Simulation summary

At the r2SCAN meta-GGA level, the (1-10) surface of CuAlMo2O8 (space group P-1) shows a surface energy σ of 0.44 J/m².
According to r2SCAN meta-GGA, the (11̄0) face of Zn₉InC₁₀N₂₀ (space group P1, No. 1) has a surface energy σ of 0.39 J/m².